{"formula": "tetragonal α-cristobalite SiO₂(101), 2.4 OSiMe3 nm⁻² plus 2.4 OH nm⁻²", "case": "reaction O-H* + ZnEt2 → O-ZnEt* + C2H6 (first ligand exchange), calculated in a cell of 1.63 square nanometers", "xc": "HSE06-D3(BJ)//r²SCAN+rVV10 with a CCSD(T) cluster correction", "remark": "not checked against measurements", "reactant Ead (negative for exothermic adsorption) [eV]": -0.74, "reaction energy from separated reactants to separated products [eV]": -1.44, "energy of reaction with all products still adsorbed, relative to the isolated reactants [eV]": -1.70, "desorption energy of the gaseous byproduct [eV]": 0.26}
{"formula": "2×1-reconstructed clean Ge(001)", "case": "reaction SiF4(g) → SiF3* + F* (dissociative adsorption; the two halves go to the two atoms of one dimer) at whichever two nearby dimer atoms give the lowest path (bare Ge and bare Ge), cell cross-section 2.56 nm² parallel to the surface", "xc": "r²SCAN+rVV10", "remark": "not checked against measurements", "pre-reaction adsorption energy, negative when bound [eV]": -0.31, "reaction energy relative to the separated reactants [eV]": -0.48}